Calculated properties

zinc-blende boron nitride, oxygen-carbon pair (O_N–C_B), charge -1, spin 1/2, about Cs symmetry, nucleus: N with 4 B at 1.54 to 1.59 Å, 2.42 Å from the atom with the most spin | r²SCAN on HSE06 geometries | quadrupolar coupling constant CQ for nitrogen-14 -0.58 MHz | integrated spin magnetization in the atom's Voronoi volume 0.016 electrons
wurtzite AlN (space group P63mc), Li on Al's site next to O on N's site, charge 0, spin 1/2, about Cs symmetry, nucleus: N with 4 Al at 1.88 to 1.89 Å, 2.9 Å from the atom with the most spin | r²SCAN on HSE06 geometries | quadrupolar coupling constant CQ for nitrogen-14 0.19 MHz | integrated spin magnetization in the atom's Voronoi volume 0.046 electrons
wurtzite gallium nitride (space group P6_3mc), cadmium-arsenic pair (Cd_Ga–As_N), charge 0, spin 1/2, about Cs symmetry, nucleus: N with 3 Ga at 1.90 to 1.92 Å and 1 Cd at 2.12 Å, 3.47 Å from the atom with the most spin, mean of 3 alike | r²SCAN on HSE06 geometries | quadrupolar coupling constant CQ for nitrogen-14 -0.70 MHz | integrated spin magnetization in the atom's Voronoi volume 0.071 electrons
β-Si3N4 (space group P63/m), Pd on Si's site, charge +1, spin 1/2, about Cs symmetry, nucleus: N with 2 Si at 1.75 Å and 1 Pd at 1.83 Å, 1.83 Å from the atom with the most spin | r²SCAN on HSE06 geometries | quadrupolar coupling constant CQ for nitrogen-14 -1.52 MHz | integrated spin magnetization in the atom's Voronoi volume 0.047 electrons
ferroelectric orthorhombic hafnium oxide, scandium-nitrogen pair (Sc_Hf–N_O), charge +1, spin 1/2, on the O site with 3 Hf at a mean 2.10 Å, about C1 symmetry, nucleus: N with 1 O at 1.39 Å, 1 Sc at 2.08 Å and 1 Hf at 2.19 Å, part of the defect and with the most spin | r²SCAN on HSE06 geometries (remark: the electron may be partly the host's own) | quadrupolar coupling constant CQ for nitrogen-14 -7.34 MHz | integrated spin magnetization in the atom's Voronoi volume 0.764 electrons
bixbyite In2O3 (space group Ia-3), N on O's site next to a vacancy of In, charge +1, spin 1/2, on the In site with 6 O at a mean 2.19 Å, about C1 symmetry, nucleus: N with 2 O at 1.36 to 1.37 Å, part of the defect and with the most spin | r²SCAN on HSE06 geometries (remark: this charge is never the stable one) | quadrupolar coupling constant CQ for nitrogen-14 5.06 MHz | integrated spin magnetization in the atom's Voronoi volume 0.698 electrons